First-principles data

## LuCu6O8 (space group Fm-3m, cubic)
r2SCAN results
logarithmic derivative of the magnetic moment with respect to volume: 0.49
B: 148 GPa

## CaV3O8 (space group C2/m, monoclinic)
r2SCAN+U results
electron density-of-states effective mass: 1.5 m0
N_C (300 K): 4.6e+19 per cm³
separation between the lowest conduction band and the next one of the same spin: 0.19 eV
ΔE from CBM to opposite-spin CBM: 0.51 eV
m_h*: 9.6 m0
hole DOS mass m_dh: 7.2 m0

## Ca2Rh4InGe3 (space group P-4m2, tetragonal)
r2SCAN results
main component V_zz of the EFG tensor at Ca: 1.11 ×10²¹ V/m²
asymmetry parameter η of the Ca EFG tensor: 0.29
magnitude of the Ca quadrupole coupling constant: 1.10 MHz
highest zero-field quadrupole resonance frequency of the Ca nuclei: 0.233 MHz
main component V_zz of the EFG tensor at In: -5.94 ×10²¹ V/m²
asymmetry parameter η of the In EFG tensor: 0.00

## Lu2Ge2O7 (space group P41212, tetragonal)
r2SCAN results
K_0: 157 GPa